Simulation summary

When Mo substituting for Nb in Hf2Nb2VC5 (space group R-3m) (1 in 8) is calculated with PET-OMat-S (machine-learned potential), the substitution energy is 1.1 eV.

When a neutral vacancy on the Zr sublattice (V_Zr) in O6 Ra2 Sn1 Zr1 (space group No. 225) (40-atom cell) is calculated with rev-vdW-DF2 (remark: doubtful: the moment doesn't fit the electron count, so bands are partly filled on this k-mesh), the net spin moment of the cell is 1.794 μB and the largest spin moment on one atom is 0.097 μB.